DFT results

r2SCAN+rVV10 predicts that monoclinic TiHfWNbO8 [Pm] (remark: doubtful: it includes the strain energy of another functional's geometry) has an energy of mixing ΔE_mix (reference states: NbWTi2O8 and NbWHf2O8, both in space group Pm) of 7.557 meV per atom.